C2H7BF4N4O in P21/c | r²SCAN+rVV10 | ⟨V_Bader⟩(C) 3.9 Å^3 | ⟨V_Bader⟩(H) 2.7 Å^3 | ⟨V_Bader⟩(B) 1.0 Å^3 | ⟨V_Bader⟩(O) 16.1 Å^3 | ⟨V_Bader⟩(N) 14.9 Å^3 | ⟨V_Bader⟩(F) 15.3 Å^3